Within PBEsol, the (100) surface of FeGe2Nb (P4/nmm, #129) (5.4-Å-thick slab) is found to have a surface energy per unit area of 2.05 J/m².
Within LDA, the (001) surface of CoMg4 (C2/c, #15) (7.8-Å-thick slab) (remark: doubtful: it includes the strain energy of another functional's geometry) is found to have a surface energy per unit area of 1.02 J/m².
The (100) surface of AgBaMg2Si (I4mm, #107) (4.5-Å-thick slab) was studied in r2SCAN, where its surface energy per unit area equals 0.77 J/m².
The (100) surface of SZn2Zr4 (C2/m, #12) (8.9-Å-thick slab) was studied in PET-OMat-S (machine-learned potential), where its surface energy per unit area equals 1.61 J/m².
Within PBEsol, the (110) surface of S2SnSr (Pmn21, #31) (11.7-Å-thick slab) is found to have a surface energy per unit area of 0.74 J/m².
Within r2SCAN+rVV10, the (11-20) surface of Al2NiPd3Zr2 (P3m1, #156) (8.4-Å-thick slab) is found to have a surface energy per unit area of 2.11 J/m².
The (001) surface of Nb8Ta3 (C2/m, #12) (6.2-Å-thick slab) was studied in PET-OMat-S (machine-learned potential), where its surface energy per unit area equals 2.41 J/m².
The (100) surface of TiSiNbGe3 (C2) (4.3 Å film) was studied in r2SCAN, where its surface energy per unit area equals 1.22 J/m².
Within PBEsol, the (010) surface of tellurium (P212121, #19) (4.2-Å-thick slab) is found to have a surface energy per unit area of 0.14 J/m².
Within HSEsol, the (100) surface of Ag4Pd3 (Immm, #71) (4.2-Å-thick slab) (remark: doubtful: it includes the strain energy of another functional's geometry) is found to have a surface energy per unit area of 1.41 J/m².
Within HSE06, the (110) surface of CsCl-type iron monosilicide (5.8-Å-thick slab) (remark: doubtful: it includes the strain energy of another functional's geometry) is found to have a surface energy per unit area of 2.29 J/m².
Within r2SCAN+D3(BJ)-ATM+SOC, the (111) surface of Mg8SiSn3 (Pm-3m) (11.5 Å film) is found to have a surface energy per unit area of 0.65 J/m².
The (110) surface of Mn2FeGa (F-43m) (8.0 Å film) was studied in PBEsol (remark: doubtful: the cells may be in different spin or electronic states, so their differences needn't come from the stated change), where its surface energy per unit area equals 2.35 J/m².
The (110) surface of La4SbSe2S (Imma) (9.1 Å film) was studied in PBEsol, where its surface energy per unit area equals 0.54 J/m².
Within HSE06, the (110) surface of ordered Mg0.2Cd0.8O (I4/mmm, #139) (6.9-Å-thick slab) is found to have a surface energy per unit area of 0.57 J/m².
The (100) surface of Pd3Au3Cu2 (Immm) (7.8 Å film) was studied in PBEsol, where its surface energy per unit area equals 1.71 J/m².